DFT results

V_O with added N near the a-Al₂O₃/a-InGaZn₄O₇ interface (within non-crystalline InGaZn₄O₇, 1.0 Å from interface no. 1) was studied in DFT-HSE06 (remark: one site in one model; the glass itself may hold the carrier; a nearby site is lower; a lower state of another sort isn't counted; includes a wider rearrangement of the stack; an unsure charge correction; this method missed its lab check), where its Fermi level above the amorphous InGaZn₄O₇ VBM at which charge states +5 and +2 have equal formation energy equals 0.96 eV.

near-interface N_O in an a-HfO₂/a-InGaZn₄O₇ stack (1.7 Å from interface 2 in a-HfO₂, coordinated by 3 Hf) was studied in DFT-r2SCAN (remark: one site in one model; a metastable level in HSE06; includes a wider rearrangement of the stack; the same calculation in HSE06 missed its lab check), where its Fermi level above the amorphous InGaZn₄O₇ VBM at which charge states 0 and -1 have equal formation energy equals 1.03 eV.